Computed values

[PBEsol] MoP [P-6m2, hexagonal]: resistivity at 300 K = 10.2 μΩ cm
[PBEsol] ScCuSn [P63mc, hexagonal]: resistivity at 300 K = 19.0 μΩ cm
[r²SCAN] Sc3SnC [Pm-3m, cubic]: resistivity at 300 K = 25.5 μΩ cm
[PBEsol] TaRe2Al [Fm-3m, cubic]: resistivity at 300 K = 11.2 μΩ cm
[PBEsol] NaCl-type HfC: resistivity at 300 K = 13.3 μΩ cm [measured: resistivity 40 μΩ cm (ceramic)]
[r²SCAN] ThBN [Cmcm, orthorhombic]: resistivity at 300 K = 15.6 μΩ cm
[r²SCAN] SmPt3B [P4mm]: resistivity at 300 K = 8.7 μΩ cm
[r²SCAN] CoPtBe2 [Fm-3m, cubic]: resistivity at 300 K = 2.9 μΩ cm